C4H8MnN2O6 (C2/c) by r2SCAN+U+rVV10 and HSE06 → largest ωLO among the polar modes 3381 1/cm
Bi3O3(AsO4) (R3m) by DFT (r2SCAN) (remark: without LO-TO splitting) → top zone-centre optical mode 773 1/cm
ScSe2 (C2/m), electrons by r2SCAN + spin-orbit coupling (remark: The undoped crystal's own electrons and holes change the coefficient by 10 μV/K or more up to 10¹⁹ per cm³ at 600 K and up to 10¹⁹ at 900 K, and the second set's often at heavier doping and lower temperature too. Those values hang on the gap, and on giving electrons and holes the same relaxation time. r2SCAN usually makes a gap too narrow. HSE06 gives these bands a gap of 0.87 eV) → Seebeck coefficient at 900 K and a carrier concentration of 1e+18 cm⁻³ -21 μV/K, Seebeck coefficient at 900 K and a carrier concentration of 1e+19 cm⁻³ -166 μV/K, Seebeck coefficient at 900 K and a carrier concentration of 1e+20 cm⁻³ -237 μV/K, Seebeck coefficient at 900 K and a carrier concentration of 1e+21 cm⁻³ -87 μV/K
O9RhV3 (C2/c), electrons by r2SCAN + spin-orbit coupling (remark: The undoped crystal's own electrons and holes change the coefficient by 10 μV/K or more up to 10¹⁹ per cm³ at 900 K, and the second set's often at heavier doping and lower temperature too. Those values hang on the gap, and on giving electrons and holes the same relaxation time. r2SCAN usually makes a gap too narrow. HSE06 gives these bands a gap of 2.19 eV) → largest ratio of power factor to scattering time at 300 K 8.8 ×10¹⁰ W/(m K² s), largest ratio of power factor to scattering time at 600 K 19 ×10¹⁰ W/(m K² s), largest ratio of power factor to scattering time at 900 K 25 ×10¹⁰ W/(m K² s)
NaAlW2O8 (C2/c) by DFT (r2SCAN) → calculated minimum direct energy gap 5.04 eV, calculated SOC-corrected band gap 4.97 eV
Bi4S5Se (C2/m) by r2SCAN+rVV10 and r2SCAN → Fröhlich α (electrons) 0.792, electron polaron binding energy 19 meV, electron-polaron mass m_pol 0.26 m0, Fröhlich electron-phonon coupling parameter for holes 1.44, polaronic binding energy of a hole 34 meV, hole-polaron mass m_pol 1.1 m0
Lu3TaO7 (C2221) by DFT (r2SCAN) → electronic dielectric constant 4.28, ε0 − ε∞ 17.8, index of refraction 2.07, refractive index anisotropy (Δn) 0.054, below-bandgap Fresnel reflectance 0.121, electronic contribution to the polarizability 17.5 Å³ per formula unit
Sr2(NO3)(OH)3 (P-62m), holes by r2SCAN + spin-orbit coupling (remark: The holes are so heavy that they may hop rather than move in bands, which the calculation assumes) → Seebeck coefficient at 300 K and a carrier concentration of 1e+18 cm⁻³ 785 μV/K, Seebeck coefficient at 300 K and a carrier concentration of 1e+19 cm⁻³ 586 μV/K, Seebeck coefficient at 300 K and a carrier concentration of 1e+20 cm⁻³ 388 μV/K, Seebeck coefficient at 300 K and a carrier concentration of 1e+21 cm⁻³ 192 μV/K
stannite Cu2CdSnS4 (I-42m), holes by HSE06 + spin-orbit coupling → Seebeck coefficient at 300 K and a carrier concentration of 1e+18 cm⁻³ 526 μV/K, Seebeck coefficient at 300 K and a carrier concentration of 1e+19 cm⁻³ 338 μV/K, Seebeck coefficient at 300 K and a carrier concentration of 1e+20 cm⁻³ 185 μV/K, Seebeck coefficient at 300 K and a carrier concentration of 1e+21 cm⁻³ 62 μV/K
CrO6TiW (P4_2nm), T = 600 K by r2SCAN+U → lattice heat conductivity 4.5 W/m-K, phonon thermal conductivity of the isotopically pure crystal 4.5 W/m-K, κph with boundary scattering for 100 nm grains 3.5 W/m-K, lattice thermal diffusivity αL 1.3 mm²/s, volumetric specific heat at constant volume 3.58 MJ/(m³ K), heat-capacity-weighted mean anharmonic linewidth relative to frequency (%) 5.2
molybdenum sulfide selenide (MoSeS) (P-6m2), T = 300 K by r2SCAN+rVV10 → 50% thermal conductivity accumulation frequency at 100 nm grain size 108 1/cm, 90% thermal conductivity accumulation frequency at 100 nm grain size 167 1/cm
ZnBeTe2 (Cm), at 600 K by r2SCAN+rVV10 → 50% thermal conductivity accumulation frequency at 100 nm grain size 60 1/cm, 90% thermal conductivity accumulation frequency at 100 nm grain size 108 1/cm
CdHg2MgS4 (I-42m) by r2SCAN+rVV10 → mean Mg on-site force constant 112 N/m, mean Hg on-site force constant 71 N/m, mean Cd on-site force constant 97 N/m, mean S on-site force constant 123 N/m
YHSe (P-6m2), electrons by r2SCAN + spin-orbit coupling → Seebeck coefficient at 300 K and a carrier concentration of 1e+18 cm⁻³ -340 μV/K, Seebeck coefficient at 300 K and a carrier concentration of 1e+19 cm⁻³ -157 μV/K, Seebeck coefficient at 300 K and a carrier concentration of 1e+20 cm⁻³ -55 μV/K
platinum sesquisulfide (Pt2S3) (R-3m) by r2SCAN+rVV10 → mean vibrational wavenumber of the Pt sublattice 143 1/cm, mean vibrational wavenumber of the S sublattice 298 1/cm
ScTaCo2Sb2 (Pmn21) by r2SCAN + spin-orbit coupling (remark: The undoped crystal's own electrons and holes change the coefficient by 10 μV/K or more up to 10¹⁹ per cm³ at 900 K, and the second set's often at heavier doping and lower temperature too. Those values hang on the gap, and on giving electrons and holes the same relaxation time. HSE06 gives these bands a gap of 1.21 eV) → intrinsic Seebeck coefficient along the a axis at 600 K 336 μV/K, intrinsic Seebeck coefficient along the a axis at 900 K 131 μV/K, intrinsic b-axis thermopower at 600 K -899 μV/K, intrinsic b-axis thermopower at 900 K -548 μV/K, c-axis Seebeck coefficient αc (undoped, T = 600 K) -257 μV/K, c-axis Seebeck coefficient αc (undoped, T = 900 K) -323 μV/K
CaEuRb2Sb2 (P-4m2) by r2SCAN+rVV10 → mean vibrational wavenumber of the Rb sublattice 56 1/cm, mean vibrational wavenumber of the Ca sublattice 157 1/cm, mean vibrational wavenumber of the Eu sublattice 86 1/cm, mean vibrational wavenumber of the Sb sublattice 88 1/cm
AgP3Se6 (C2), electrons by HSE06 + spin-orbit coupling → Seebeck coefficient at 600 K and a carrier concentration of 1e+18 cm⁻³ -587 μV/K, Seebeck coefficient at 600 K and a carrier concentration of 1e+19 cm⁻³ -391 μV/K, Seebeck coefficient at 600 K and a carrier concentration of 1e+20 cm⁻³ -209 μV/K, Seebeck coefficient at 600 K and a carrier concentration of 1e+21 cm⁻³ -81 μV/K
C3Ta2V2 (C2/m) by DFT (r2SCAN) → percent expansion of the a axis for 1% volume expansion 0.31, percentage b-axis strain at 1% volumetric strain 0.31, percentage change in lattice constant c for a volume change of 1% 0.39
cesium tin(IV) iodide (Cs2SnI6) (Fm-3m), holes by r2SCAN + spin-orbit coupling (remark: The undoped crystal's own electrons and holes change the coefficient by 10 μV/K or more up to 10¹⁸ per cm³ at 300 K, up to 10¹⁹ at 600 K and up to 10²⁰ at 900 K, and the second set's often at heavier doping and lower temperature too. Those values, of which some even have their sign reversed, hang on the gap, and on giving electrons and holes the same relaxation time. r2SCAN usually makes a gap too narrow. HSE06 gives these bands a gap of 0.64 eV) → Seebeck coefficient at 600 K and a carrier concentration of 1e+18 cm⁻³ -96 μV/K, Seebeck coefficient at 600 K and a carrier concentration of 1e+19 cm⁻³ 119 μV/K, Seebeck coefficient at 600 K and a carrier concentration of 1e+20 cm⁻³ 256 μV/K, Seebeck coefficient at 600 K and a carrier concentration of 1e+21 cm⁻³ 113 μV/K
Sr2GaTaO6 (I4/m) by DFT (r2SCAN) → F_vib(50 K) 59 meV per atom, F_vib(100 K) 57 meV per atom, F_vib(200 K) 46 meV per atom, F_vib(298 K) 27 meV per atom, F_vib(600 K) -69 meV per atom, F_vib(1000 K) -253 meV per atom
Cd2CuInS4 (I-42m), electrons by HSE06 + spin-orbit coupling → Seebeck coefficient at 900 K and a carrier concentration of 1e+18 cm⁻³ -408 μV/K, Seebeck coefficient at 900 K and a carrier concentration of 1e+19 cm⁻³ -219 μV/K, Seebeck coefficient at 900 K and a carrier concentration of 1e+20 cm⁻³ -80 μV/K
ClCuHgSe (Pbam) by DFT (r2SCAN) (remark: without LO-TO splitting) → top zone-centre optical mode 275 1/cm
La5InTe8 (I-4) by r2SCAN+rVV10 and r2SCAN → averaged LO-phonon energy ELO 18 meV